{"compound": "Co2Fe2Ga2IrNi", "space_group": "P-4m2", "method": "DFT-r2SCAN", "density of states within about 0.4 eV of the Fermi energy [states/eV per atom]": 0.446, "spin polarization near the Fermi level [%]": -36.27, "largest local spin magnetic moment μ_spin [Bohr magnetons]": 3.010}
{"compound": "AuCu3-type NpPd3", "system": "neutral V_{Np} center, 32-atom cell, Pd-rich", "method": "MACE-MPA-0 (machine-learned potential)", "defect formation enthalpy ΔH_f [eV]": 0.30}